Simulation summary

tetragonal IrRh8 (001) (space group I4/mmm, #139) (5.7 Å thin film) was studied in DFT-HSE06, where its density of states within about 0.2 eV of the Fermi level equals 0.941 states/eV per atom. cubic TiNb2Mo (110) (space group Fm-3m, #225) (6.8 Å thin film) was studied in DFT-HSE06, where its density of states within about 0.2 eV of the Fermi level equals 1.011 states/eV per atom. Within DFT-PBEsol, the (110) surface of WTiO4 (space group I41md) (11.9 Å film) is found to have a density of states within about 0.2 eV of the Fermi level of 0.507 states/eV per atom. orthorhombic CrRu2 (010) (space group Pnma, #62) (6.0 Å thin film) was studied in DFT-r2SCAN (remark: doubtful), where its density of states within about 0.2 eV of the Fermi level equals 0.840 states/eV per atom, its spin polarisation near the Fermi level equals 13.96 % and its largest spin moment on one atom equals 3.206 μB. A two-dimensional structure of monoclinic NbTi2Sn2S10 (space group C2/m, #12) (1 ML) was studied in r2SCAN+SOC, where its density of states within about 0.2 eV of the Fermi level equals 0.162 states/eV per atom. monoclinic ZrTi2Nb6 (010) (space group C2/m, #12) (9.2 Å thin film) was studied in DFT-HSE06, where its density of states within about 0.2 eV of the Fermi level equals 1.018 states/eV per atom. Within r2SCAN+SOC, cubic CaScZnGa (110) (space group F-43m, #216) (9.7 Å thin film) is found to have a density of states within about 0.2 eV of the Fermi level of 0.611 states/eV per atom. Within DFT (LDA), tetragonal BaPd2Ag4 (100) (space group I4/mmm, #139) (10.5 Å thin film) is found to have a density of states within about 0.2 eV of the Fermi level of 0.346 states/eV per atom. A slab cut parallel to the (110) plane of Pt4Pd5Zn4 (roughly 14 angstroms thick, using the ordered phase's crystallographic axes) was studied in DFT-HSE06, where its density of states within about 0.2 eV of the Fermi level equals 0.382 states/eV per atom. Within HISS, the (100) surface of TiMo (space group Pmmn) (6.6 Å film) is found to have a density of states within about 0.2 eV of the Fermi level of 0.901 states/eV per atom. Within HSEsol, a slab cut parallel to the (100) plane of SrScIn (around 7 Å in thickness, indices relative to the ordered structure's axes, outermost In exchanged for Mg) is found to have a density of states within about 0.2 eV of the Fermi level of 0.826 states/eV per atom. tetragonal Be4B (space group P4/nmm, #129) was studied in r2SCAN+D3(BJ), where its density of states within about 0.2 eV of the Fermi level equals 0.082 states/eV per atom. PtNi2Si4 (space group R-3m) was studied in DFT-r2SCAN, where its density of states within about 0.2 eV of the Fermi level equals 0.256 states/eV per atom. The (10-10) surface of Ti2Sn (space group P63/mmc) (16.3 Å film) was studied in r2SCAN-L, where its density of states within about 0.2 eV of the Fermi level equals 0.921 states/eV per atom. tetragonal BaMg2AuAg (space group I4mm, #107) was studied in PBEsol+D3(BJ), where its density of states within about 0.2 eV of the Fermi level equals 0.511 states/eV per atom. tetragonal HfCuGe2 (100) (space group P4/nmm, #129) (7.5 Å thin film) was studied in DFT-HSE06, where its density of states within about 0.2 eV of the Fermi level equals 0.466 states/eV per atom.